Q: What does r2SCAN on r2SCAN+rVV10 geometries give for intact adsorbed SiPh(OMe)3 on dried amorphous SiO2, with strained, exposed Si and 1.4 free OH per nm² (coverage 0.69 per nm²) (remark: one small patch, and a learned potential made the glass; the surface is metastable, as it has a lower form; at best metastable, as a reacted form is lower)?
A: The shift of the vacuum level by the adsorbate (relative to the adsorbate-free surface) is -1.06 eV.